Sr4SnN4 (P-1) was studied in DFT-r2SCAN, where its total magnetic moment per atom equals 0.0 μB per atom.
Ga3LaTe6 (C2/c) was studied in r2SCAN+rVV10, where its total magnetic moment per atom equals 0.0 μB per atom.
Within r2SCAN+rVV10, Cd3MgS4 (P-43m) is found to have a total magnetic moment per atom of 0.0 μB per atom.
AlCr4B4 (Immm) was studied in DFT-r2SCAN, where its total magnetic moment per atom equals 0.0 μB per atom.
LaNb7O19 (P-6c2) was studied in DFT-r2SCAN, where its total magnetic moment per atom equals 0.0 μB per atom.
Within r2SCAN+rVV10, ReSeS (P-1) is found to have a total magnetic moment per atom of 0.0 μB per atom.
Within DFT-r2SCAN, NiFe2AsTe2 (P21/m) is found to have a total magnetic moment per atom of 0.0 μB per atom.
Sc7Ge2B10Bi (P3m1) was studied in DFT-r2SCAN, where its total magnetic moment per atom equals 0.0 μB per atom.